Calculated properties

CaMgO2 in Pmmn; r²SCAN; cell volume per atom: 13 A^3/atom
monoclinic Sc<sub>2</sub>Ti<sub>2</sub>O<sub>7</sub> in C2/m, No. 12; r²SCAN; cell volume per atom: 13 A^3/atom
NiCoScF7 in P21212; r2SCAN+U; cell volume per atom: 12 A^3/atom
triclinic Mg<sub>4</sub>Cu<sub>3</sub>Zn<sub>11</sub> in P-1, No. 2; r²SCAN; cell volume per atom: 15 A^3/atom
hexagonal AlNbO<sub>3</sub> in P-6m2, No. 187; r²SCAN; cell volume per atom: 10 A^3/atom
RuIrO3(TeO3) in P21; r2SCAN+rVV10; cell volume per atom: 12 A^3/atom
monoclinic Cu<sub>2</sub>Ga<sub>5</sub>O<sub>2</sub>N in Cc, No. 9; r²SCAN; cell volume per atom: 14 A^3/atom
trigonal Ti<sub>2</sub>C in P-3m1, No. 164; r²SCAN; cell volume per atom: 13 A^3/atom
orthorhombic WMn<sub>4</sub>Fe in Cmmm, No. 65; r²SCAN; cell volume per atom: 14 A^3/atom
trigonal ZrW<sub>2</sub>N<sub>4</sub> in P-31m, No. 162; r2SCAN+rVV10; cell volume per atom: 11 A^3/atom
hexagonal Au<sub>2</sub>RuSe<sub>3</sub> in P6<sub>3</sub>/mmc, No. 194; r2SCAN+rVV10; cell volume per atom: 21 A^3/atom
triclinic CoSnF<sub>7</sub> in P-1, No. 2; r2SCAN+U+rVV10; cell volume per atom: 12 A^3/atom